First-principles data

ωB97M-V//ωB97X-D3(BJ) predicts that the gas-phase ion-pair formation e⁻ + AlMe(vinyl) → Al(vinyl)⁺ + CH3⁻ + e⁻ (remark: not checked against measurements) has a thermochemical threshold E_th(0 K) of 9.50 eV. ωB97M-V//ωB97X-D3(BJ) predicts that the electron-induced dipolar dissociation of gaseous RhH2Cl into H⁻ and rearranged RhHCl⁺ (remark: not checked against measurements; unsure, as CCSD(T) disagrees; a species has a lower, rearranged form) has a thermochemical threshold E_th(0 K) of 9.75 eV. CCSD(T)//ωB97X-D3(BJ) predicts that the gas-phase dissociative electron attachment e⁻ + ScMe2 → ScMe + CH3⁻ (remark: not checked against measurements) has a thermochemical threshold E_th(0 K) of 2.45 eV. r2SCAN-D4//ωB97X-D3(BJ) predicts that the RuI(CO)3⁻ + CO⁺ ion-pair channel of gas-phase RuI(CO)4 under electron impact (remark: not checked against measurements) has a thermochemical threshold E_th(0 K) of 12.20 eV. CCSD(T)//ωB97X-D3(BJ) predicts that the gas-phase ion-pair formation e⁻ + SiCpCl → SiCl⁺ + Cp⁻ + e⁻ (remark: not checked against measurements) has a thermochemical threshold E_th(0 K) of 8.65 eV. B2GP-PLYP-D3(BJ)//ωB97X-D3(BJ) gives the gas-phase dissociative ionization e⁻ + W(CO)4(NCMe) → W(CO)4⁺ + MeCN + 2 e⁻ (NCMe: acetonitrile) (remark: not checked against measurements) a thermochemical threshold E_th(0 K) of 10.03 eV. B2GP-PLYP-D3(BJ)//ωB97X-D3(BJ) predicts that the reaction CF3CHO(g) + e⁻ → CF3⁻(g) + HCO(g) (parent molecule: trifluoroacetaldehyde) (remark: not checked against measurements) has a thermochemical threshold E_th(0 K) of 1.73 eV. ωB97M-V//ωB97X-D3(BJ) predicts that the gas-phase dissociative ionization e⁻ + SnH3(NHtBu) → SnH2(NHtBu)⁺ + H + 2 e⁻ (remark: not checked against measurements) has a thermochemical threshold E_th(0 K) of 9.60 eV. CCSD(T)//ωB97X-D3(BJ) gives the gas-phase dissociative electron attachment e⁻ + Hdmpd → CH3CCHC(CH2)CH3⁻ + CH3 (parent molecule: 2,4-dimethyl-1,3-pentadiene) (remark: not checked against measurements) a thermochemical threshold E_th(0 K) of 3.04 eV. r2SCAN-D4//ωB97X-D3(BJ) predicts that dissociative electron attachment to gas-phase RhHCl2 yielding RhHCl⁻ + Cl (remark: not checked against measurements; a ground state's spin is unsure) has a thermochemical threshold E_th(0 K) of 1.22 eV. PBE0-D3(BJ)//ωB97X-D3(BJ) gives the gas-phase ion-pair formation e⁻ + HNEt2 → CH3CH2NHCH2⁺ + CH3⁻ + e⁻ (parent molecule: diethylamine) (remark: not checked against measurements) a thermochemical threshold E_th(0 K) of 9.22 eV. ωB97M-V//ωB97X-D3(BJ) predicts that the loss of F⁻ from ClO3F on gas-phase electron attachment to leave neutral ClO3 (remark: not checked against measurements) has a thermochemical threshold E_th(0 K) of -0.59 eV. CCSD(T)//ωB97X-D3(BJ) predicts that the gas-phase ion-pair formation e⁻ + HfF3Cl → HfF3⁺ + Cl⁻ + e⁻ (remark: not checked against measurements) has a thermochemical threshold E_th(0 K) of 9.79 eV. CCSD(T)//ωB97X-D3(BJ) gives the gas-phase dissociative electron attachment e⁻ + TiMeF3 → TiMeF2 + F⁻ (remark: not checked against measurements) a thermochemical threshold E_th(0 K) of 2.77 eV. ωB97M-V//ωB97X-D3(BJ) predicts that the WCl5⁻ + C2H4⁺ ion-pair channel of gas-phase WCl5(C2H4) under electron impact (remark: not checked against measurements) has a thermochemical threshold E_th(0 K) of 6.99 eV. CCSD(T)//ωB97X-D3(BJ) gives the CF3⁻ + HCO⁺ ion-pair channel of gas-phase CF3CHO under electron impact (parent molecule: trifluoroacetaldehyde) (remark: not checked against measurements) a thermochemical threshold E_th(0 K) of 9.89 eV.